Calculated properties

| crystal | space group | method | remark | result |
|---|---|---|---|---|
| NpAg2KBr8 | P-1 | r²SCAN+rVV10 | - | net magnetic moment μ 0.00 μB per atom |
| OsNa2Br6 | P2_1/c | r²SCAN+rVV10 shifted to the HSE06 gap | - | n∞ 2.25; electronic contribution to the dielectric constant 5.06; refractive index at 589 nm 2.21; birefringence Δn at long wavelengths 0.042; birefringence (λ = 589 nm) 0.399; photon energy at which the direct absorption coefficient reaches 1 μm⁻¹ 1.55 eV |
| Pt3Pd5 | R-3m | DFT (r2SCAN) | - | intraband plasma frequency 6.36 eV; rms band velocity at the Fermi level 3.63 ×10⁵ m/s; resistivity–mean free path product (ρλ) 5.36 ×10⁻¹⁶ Ω m²; smallest intraband plasma frequency 6.15 eV; maximum plasma frequency 6.46 eV; product of bulk resistivity and mean free path (ρ0λ) along the optimal axis 5.22 ×10⁻¹⁶ Ω m² |
| Co2CaBP | I4mm | DFT (r2SCAN) | metallic, and in good metals electrons carry most of the heat | κel at 300 K from the Wiedemann–Franz relation 43 W/mK; B/G 1.31; longitudinal wave speed cL 6.54 km s⁻¹; vt 4.03 km s⁻¹; mean acoustic wave velocity 4.44 km s⁻¹; Debye temperature TD 556 K; κ_min 1.4 W/mK |
| OsTa2B2 | P4/mnc | DFT (r2SCAN) | - | Im ε_inter at ħω = 0.5 eV 78; Im ε_inter at ħω = 0.75 eV 51; Im ε_inter at ħω = 1 eV 39; Im ε_inter at ħω = 1.25 eV 28; Im ε_inter at ħω = 1.5 eV 28; Im ε_inter at ħω = 2 eV 20 |
| PuCr2Na3S6 | C2/m | DFT (r2SCAN) | - | nearest-neighbour Cr–S distance 2.47 angstrom; nearest-neighbour Na–S distance 2.72 angstrom; nearest-neighbour Pu–S distance 2.73 angstrom |
| GaCl4 | C2/m | r²SCAN+rVV10 | - | dNN(Cl–Cl) 2.01 angstrom; nearest-neighbour Ga–Cl distance 2.11 angstrom |
| Ag2EuSiSe4 | I222 | r²SCAN+rVV10 | - | maximum integrated spin magnetization within an atomic sphere 6.91 Bohr magnetons |